{"formula": "monoclinic Al4 Ca1 Si4 Sr1", "sg": "P2/m", "case": "(001) plane strained biaxially by -1%", "xc": "revTPSS", "remark": "doubtful", "electronic DOS in a window of about ±0.2 eV centered on the Fermi energy [states/eV per atom]": 0.109}
{"formula": "cubic Al1 Ga1 Ni2", "sg": "Fm-3m", "xc": "PBEsol", "electronic DOS in a window of about ±0.2 eV centered on the Fermi energy [states/eV per atom]": 0.420, "average electron speed at the Fermi level [10⁵ m/s]": 7.224, "GH [GPa]": 61.42, "E_Hill [GPa]": 165.1, "elastic stiffness constant C11 [GPa]": 206.8, "elastic stiffness constant C12 [GPa]": 160.9}
{"formula": "rock-salt NbC", "xc": "optB86b-vdW", "electronic DOS in a window of about ±0.2 eV centered on the Fermi energy [states/eV per atom]": 0.370, "average electron speed at the Fermi level [10⁵ m/s]": 8.027}
{"formula": "cubic Ge1 Pb1", "sg": "F-43m", "case": "cell parameters taken from SnGe", "xc": "LAK", "electronic DOS in a window of about ±0.2 eV centered on the Fermi energy [states/eV per atom]": 0.110}